[DFT (r2SCAN)] Ni at the Σ5 (210)[001] symmetric tilt grain boundary in fcc Al, substituting for Al 2.0 Å from the boundary plane, one solute atom per 0.89 nm² (remark: this method missed its lab check; may depend on the cell's size): segregation energy relative to a substitutional site in bulk Al (negative = favorable segregation) = -0.08 eV
[r²SCAN+rVV10] (101) surface of α-cristobalite SiO2 with 4.9 Q³ silanols/nm², band of the Si-O stretch of O bonded to Hf and Si (mixed with the Hf-O stretch of O bonded to Hf and Si; one mode per cell) at the reacting site after the step O-HfI3* + H2S → O-HfI2(SH)* + HI (earlier: HfI4 binds at O-H and loses I as HI), lateral cell size 1.6 nm² (remark: the product may have lower forms): average length of the stretching bonds = 1.619 angstrom, Cartesian spring constant between the bonded atoms along the internuclear axis = 23.0 eV/Å², fraction of the band's vibrational character from the assigned motion = 50 %
[RPA+rSE@PBEsol//r²SCAN+rVV10] MoF6 adsorbed on amorphous HfO2 with 6.7 F per nm², coverage 0.84 per nm², intact (remark: not checked against measurements; one small patch, and a learned potential made the glass; the surface is metastable, as it has a lower form; a bond of the surface opens): adsorption energy, defined as E(adsorbate/surface) − E(surface) − E(free adsorbate) = -1.35 eV
[DFT (r2SCAN)] 3C-SiC (F-43m), Sn on C's site, charge +2, 2 unpaired electrons (remark: rough, as its electronic state depends on the k-points): shortest Sn–Si interatomic distance = 2.29 angstrom, k_stretch(Sn–Si) for the nearest Si = 18.1 eV/Å², Sn–Si distance (2nd to 4th nearest Si atoms) = 2.35 angstrom, Sn–Si stretching force constant for the 2nd to 4th nearest Si atoms = 11.6 eV/Å²